Calculated properties

| formula | system | theory | remark | result |
|---|---|---|---|---|
| a-SiO<sub>2</sub> with an OH site density of 4.1 sites/nm² | tricarbonyl(trimethylenemethane)ruthenium adsorbed on a full inhibitor layer of HCOOH (bound by HCOOH + OH* → CHO2* + H2O; 4.1 per nm²), less one molecule per cell,, 1.45 nm² slab cell, gas phase at 10 Pa | transition-state theory on optB88-vdW//r²SCAN+rVV10 | not checked against measurements; one patch of a glass that a learned potential made; the slab has a lower form; with estimated vibrations | lg θ<sub>eq</sub> for molecular adsorption at 250 °C, with no reactions considered -7.4 |
| a-TiO<sub>2</sub> with an OH site density of 4.1 sites/nm² | bis(ethylcyclopentadienyl)ruthenium adsorbed on a full inhibitor layer of 3-hexyne (bound by hexyne + H* → C6H11*; 2.7 per nm²), 1.46 nm² slab cell, gas phase at 10 Pa | transition-state theory on rev-vdW-DF2//r²SCAN+rVV10 | not checked against measurements; one patch of a glass that a learned potential made; with estimated vibrations | lg θ<sub>eq</sub> for molecular adsorption at 250 °C, with no reactions considered -9.5 |
| clean Cu(111) | tricarbonyl(trimethylenemethane)ruthenium adsorbed on a full inhibitor layer of benzenethiol (bound by PhSH → C6H5S* + ½ H2; 5.4 per nm²), less one molecule per cell,, 1.48 nm² slab cell, gas phase at 10 Pa | transition-state theory on r²SCAN+rVV10 | not checked against measurements; with estimated vibrations | lg θ<sub>eq</sub> for molecular adsorption at 250 °C, with no reactions considered -10.2 |
| a-Si<sub>3</sub>N<sub>4</sub> with an areal density of 4.3 per nm² for NH<sub>2</sub> and 4.3 per nm² for NH | Mo(CO)6 adsorbed on a full inhibitor layer of butylamine (bound by BuNH2 → C4H11N*; 1.7 per nm²), less one molecule per cell,, 1.16 nm² slab cell, gas phase at 10 Pa | transition-state theory on r²SCAN+rVV10 | not checked against measurements; one patch of a glass that a learned potential made; the slab has a lower form; with estimated vibrations | lg θ<sub>eq</sub> for molecular adsorption at 250 °C, with no reactions considered -7.6 |
| a-Al<sub>2</sub>O<sub>3</sub> with an OH site density of 7.2 sites/nm² | benzoic acid adsorbed, 1.11 nm² slab cell, gas phase at 10 Pa | transition-state theory on HSE06-D3(BJ)//r²SCAN+rVV10 | not checked against measurements; includes a surface proton's move; one patch of a glass that a learned potential made; the slab has a lower form | lg θ<sub>eq</sub> for molecular adsorption at 250 °C, with no reactions considered -0.1 |
| clean W(110) | pentakis(dimethylamido)tantalum adsorbed on a full inhibitor layer of (dimethylamino)trimethylsilane (bound by SiMe3(NMe2) → SiC5H14N* + ½ H2; 2.0 per nm²), less one molecule per cell,, 1.48 nm² slab cell, gas phase at 10 Pa | transition-state theory on optB88-vdW//r²SCAN+rVV10 | not checked against measurements; its electronic state is in doubt; with estimated vibrations | lg θ<sub>eq</sub> for molecular adsorption at 250 °C, with no reactions considered -2.3 |
| clean Ru(0001) | tricarbonyl(trimethylenemethane)ruthenium adsorbed on a full inhibitor layer of benzaldehyde (bound by benzaldehyde → C7H5O* + ½ H2; 2.5 per nm²), less one molecule per cell,, 1.57 nm² slab cell, gas phase at 10 Pa | transition-state theory on r²SCAN+rVV10 | not checked against measurements; it binds more strongly between the inhibitors; with estimated vibrations | lg θ<sub>eq</sub> for molecular adsorption at 250 °C, with no reactions considered -6.7 |
| amorphous HfO2 with 6.7 OH per nm² | dimethylbis(methylcyclopentadienyl)hafnium adsorbed on a full inhibitor layer of (dimethylamino)trimethylsilane (bound by SiMe3(NMe2) + H* → SiC3H9* + C2H7N; 2.5 per nm²), 1.19 nm² cell, gas at 10 Pa | transition-state theory on r²SCAN+rVV10 | not checked against measurements; one patch of a glass that a learned potential made; with estimated vibrations | lg θ<sub>eq</sub> for molecular adsorption at 250 °C, with no reactions considered -8.2 |
| clean Mo(110) | MoO2Cl2 adsorbed on a full inhibitor layer of 3-hexyne (bound by hexyne → C6H9* + ½ H2; 3.3 per nm²), 1.54 nm² slab cell, gas phase at 10 Pa | transition-state theory on rev-vdW-DF2//r²SCAN+rVV10 | not checked against measurements; the adsorbed precursor is ionized, so this holds only at about one per cell; with estimated vibrations | lg θ<sub>eq</sub> for molecular adsorption at 400 °C, with no reactions considered -9.2 |
| clean TiN(100) surface | tetrakis(dimethylamido)molybdenum adsorbed on a full inhibitor layer of aniline (bound by aniline → C6H6N* + ½ H2; 4.5 per nm²), less one molecule per cell,, 1.78 nm² slab cell, gas phase at 10 Pa | transition-state theory on rev-vdW-DF2//r²SCAN+rVV10 | not checked against measurements; with estimated vibrations | lg θ<sub>eq</sub> for molecular adsorption at 250 °C, with no reactions considered -9.1 |
| amorphous WO3 with 4.1 OH per nm² (a model of tungsten's native oxide), carrying the product of O-H* + Ru(EtCp)2 → O-Ru(EtCp)* + EtCpH | H2 adsorbed, 1.46 nm² slab cell, gas phase at 10 Pa | transition-state theory on HSE06-D3(BJ)//r²SCAN+rVV10 | not checked against measurements; one patch of a glass that a learned potential made | lg θ<sub>eq</sub> for molecular adsorption at 250 °C, with no reactions considered -6.7 |